crystal, space group, case, functional, "nearest-neighbor distance of Mo at the dislocation core, charge state 0 [Å]", Löwdin charge on Mo at the dislocation core in charge state 0 [e], Hirshfeld moment on the Mo atom at the dislocation core (q = 0) [Bohr magnetons], "distance from the dislocation core center to the most stable site, q = 0 [Å]", excess Voronoi cell volume in the defect-free core at its preferred segregation site (charge state 0) [%]
Si, Fd-3m, "Mo_Si at the 60° perfect dislocation, Burgers vector 1/2⟨110⟩, line along ⟨110⟩, glide plane (111), core structure: glide set, with a 5/7 ring and its core atoms paired along the line, one defect per 15.4 Å of line", r2SCAN meta-GGA, 2.42, 0.22, 0.07, 1.7, 2.6